Simulation summary

Formula	Space group	System	Functional	Remark	Result
GaN(10-10), with one OH on each top Ga and one H on each top N	-	etch step *Ga + *NH2 + HF(g) → *Ga-F + NH3(g) (HF turning NH2 into NH3; once the site has reacted with 1 HF), 0.99 nm² cell	r2SCAN+rVV10	not checked against measurements; a better way to the gas may need less	desorption energy of the gas-phase product 0.64 eV
NiSi	Pnma	free-standing 0.67 nm thick (010) film, 4 atomic layers, with 3.5 N atoms/nm² adsorbed in an ordered layer on the top face	PBEsol on rescaled r2SCAN geometries	not checked against measurements	surface binding energy per adsorbed N atom with respect to ½ N2 (negative if favourable, not ZPE-corrected) -1.20 eV
antipolar orthorhombic (Pbca) Hf0.5Zr0.5O2 with Al on 6.25% of the cation sites and compensating vacancies on 1.56% of the O sites	-	clamped to the polar phase's (001) plane at -3% biaxial strain, in its own lowest orientation, one quasi-random Hf15Zr15Al2O63 cell	r2SCAN+rVV10	not checked against measurements	relative energy with respect to the ferroelectric Pca2_1 film -67.5 meV per formula unit
polar Pca2₁ Hf0.5Zr0.5O2 containing La on 12.5% of cation sites together with compensating O-site vacancies on 3.12% of O sites	-	zero stress, one Hf14Zr14La4O62 special quasirandom structure (SQS)	HSE06	not checked against measurements; the polar phase is strongly distorted	average high-frequency dielectric constant ε∞ 4.46
Cl_i in a-In-Zn-O (In:Zn = 5:1)	-	site that at charge -1 holds Cl as chloride bridging three In cations at 2.57, 2.68 and 2.95 Å, Fermi energy at the conduction band bottom, half of one Cl2 molecule as reference	DD-PBE0	a learned potential made the glass; not checked against measurements; one site in one model	charged-state formation energy (q = -1) -0.11 eV
amorphous In-Ga-Zn-O (In:Ga:Zn = 1:1:2)	-	H atom (neighbours Zn at 1.67 Å (which has 3 O), Zn at 1.70 Å (4 O); nearest O at 2.74 and 2.75 Å) at an O vacancy holding one H (charge +1; as H on metal; the missing O was bonded to 1 In and 2 Zn; nearest metals Zn at 1.8 Å, Zn at 1.9 Å, In at 2.8 Å, Zn at 2.8 Å and Zn at 3.3 Å)	HSE06 on r2SCAN geometries	such values missed their lab check, which had only other elements; a learned potential made the glass; the sign means little, as η is near 1	C_Q(²H) -0.043 MHz; electric-field-gradient (EFG) asymmetry η 0.90
amorphous In-Ga-Zn oxide (In:Ga:Zn = 1:3:6)	-	O atom (bonded to 4 Zn; 2.98 Å from the defect) at an O vacancy (charge 0; the missing O was bonded to 1 In, 2 Ga and 1 Zn; nearest metals Ga at 1.7 Å, Ga at 1.7 Å, Zn at 1.8 Å, In at 2.7 Å and Ga at 3.2 Å)	HSE06 on r2SCAN geometries	such values missed their lab check; a learned potential made the glass	¹⁷O C_Q 1.83 MHz
4H-silicon carbide	-	O_i, in the energetically most favorable arrangement on its migration route	PBEsol	a rival form or path lies close; not checked against measurements	V_rel (q = 0) 9.8 Å³
bare Si(100), with buckled dimers (p(2×2))	-	O atom (bonded to H and C) of intact adsorbed CF3COOH, coverage 0.85 per nm²	r2SCAN ΔSCF on r2SCAN+rVV10 geometries	at best metastable, as a reacted form is lower	O 1s core-level binding energy (CLBE, from the surface's pre-adsorption vacuum level, aligned to one measured peak) 538.04 eV
SiH(SH) + H channel of gas-phase SiH2(SH) dissociation	-	-	r2SCAN-D4//ωB97X-D3(BJ)	not checked against measurements	bond dissociation energy at 0 K 2.47 eV
the reaction Ru(CH2C(CH)CH2)* → Ru* + CH2C(CH)CH2* on Ru(0001)	-	-	harmonic transition-state theory on optB88-vdW//rev-vdW-DF2	the same calculation in rev-vdW-DF2 missed its lab check on barriers	log₁₀ of the forward rate constant kf (s⁻¹) at 200 °C 5.6; log₁₀ of the forward rate constant kf (s⁻¹) at 300 °C 6.9; log₁₀ of the forward rate constant kf (s⁻¹) at 400 °C 7.9; log₁₀(k_−1/s⁻¹), reverse step, per site with θ = 1 for each reacting adsorbate, T = 300 °C 9.2
gas-phase conversion of MoOCl4 to MoO(SiCl3)Cl3 via silylation by Si2Cl6 with release of SiCl4	-	-	transition-state theory with Eckart tunneling on r2SCAN-D4//ωB97X-D3(BJ)	not checked against measurements	log10 k_HPL at 100 °C (k in cm³/molecule/s) -42.6; log10 k_HPL at 200 °C (k in cm³/molecule/s) -36.9; log10 k_HPL at 300 °C (k in cm³/molecule/s) -33.2; log10 k_HPL at 400 °C (k in cm³/molecule/s) -30.5